amorphous Si3N4 with 4.3 NH2 and 4.3 NH per nm², reaction Ru(chd)(CO)3 → Ru(chd)(CO)2* + CO (Ru(chd)(CO)3 = tricarbonyl(1,3-cyclohexadiene)ruthenium) at a full inhibitor layer of acetic acid (bound by AcOH + NH2* → C2H3O2* + NH3; 4.3 per nm²), 1.16 nm² cell, gas at 10 Pa by transition-state theory on r²SCAN+rVV10 (remark: not checked against measurements; its edge-sharing tetrahedra may be unusually reactive; one patch of a glass that a learned potential made; the slab has a lower form; with estimated vibrations) → log10(A_des / s⁻¹) for the gaseous product at 250 °C 14.0
amorphous SiO2 with 4.1 OH per nm², reaction O-H* + SiH3(nBu) → O-SiH2(nBu)* + H2 (SiH3(nBu) = butylsilane), 1.45 nm² cell, gas at 10 Pa by transition-state theory on r²SCAN+rVV10 (remark: not checked against measurements; one patch of a glass that a learned potential made; the slab has a lower form) → log10(A_des / s⁻¹) for the gaseous product at 250 °C 11.9, log10 of the desorption rate constant of the gaseous product in s⁻¹ at 250 °C 12.4